DFT results

alpha-Al2O3 [R-3c], Y on Al's site next to a vacancy of Al, charge 0, spin 1/2, about C1 symmetry, nucleus: O with 3 Al at 1.77 to 1.83 Å, 2.7 Å from the atom with the most spin | HSE (remark: a lower, rearranged state exists) | principal ¹⁷O hyperfine value (smallest in size): 0.41 MHz | principal ¹⁷O hyperfine value (middle in size): 0.45 MHz | principal ¹⁷O hyperfine value (largest in size): -12.1 MHz | core-polarization part of the isotropic ¹⁷O hyperfine coupling: 3.12 MHz
reaction Ir(EtCp)(cod)* → Ir(EtCp)* + cod* on Ir(111) precovered with 1.2 (EtCp) per nm², 1.61 nm² cell, cod: 1,5-cyclooctadiene | rev-vdW-DF2 (remark: this method missed its lab check on clean surfaces' barriers; a lower path, on which other bonds change too, may exist; DFT didn't follow the whole path; it binds differently on the clean surface; the clean surface's value is doubtful) | energy of the transition state less that on the clean surface, both relative to the gas: 0.50 eV
amorphous InGaZnO_x (In/Ga/Zn molar ratio 1/3/2), O atom (bonded to 2 Ga and 1 Zn; 3.31 Å from the defect) at an O vacancy with one H 2.1 Å away (charge -1; as H on metal; the missing O was bonded to 1 In, 1 Ga and 1 Zn; the metals nearest to the vacant site are Zn at 1.5 Å, Ga at 1.6 Å, In at 2.4 Å, Ga at 3.1 Å and Zn at 3.3 Å) | HSE06 on r2SCAN geometries (remark: such values missed their lab check; a learned potential made the glass; the structure isn't a minimum in HSE06; metals trap two of the electrons, and in HSE06 such forms are almost never as stable as charge +1) | quadrupole coupling C_Q of ¹⁷O: 5.36 MHz
GaAl7N8 [No. 8], Ar interstitial, an ordered alloy, with the pure elements as reservoirs | r2SCAN with HSE06 band edges (remark: a lower state may be missing; not checked against measurements) | formation energy with Fermi level in mid gap: 9.82 eV | most stable charge with Fermi level in mid gap: 0.00 e